At the PET-OMAD-S (machine-learned potential) level, CSi₅ (Imm2) shows an energy of formation of 0.10 eV/atom.
According to PBEsol, ZrCuIn (P63mc) has a lowest optical phonon at the zone centre (negative if imaginary) of 106.0 cm⁻¹.
At the OFR2 level, Sr₂PtAuZn₂Si₄ (C222) shows an energy of formation of -0.55 eV/atom.
At the MS0 level, Rb2LiMoF6 (Fm-3m) shows an energy of formation of -2.75 eV/atom.
At the LDA level, Hf₂ZrSSe₅ (P3m1) (remark: doubtful: it includes the strain energy of another functional's geometry) shows an energy of formation of -1.39 eV/atom.
According to r2SCAN+SOC, Ca₈AgAu₃ (P422) has a volume of 29.6 Å³/atom.
At the PET-OMAD-S (machine-learned potential) level, BaCa₂La (P4/mmm) shows a lowest optical phonon at the zone centre (negative if imaginary) of 62.22 cm⁻¹.
At the r2SCAN+D3(BJ)-ATM level, Li₂SrSnTe₄ (I-42m) shows a calculated band gap of 0.80 eV.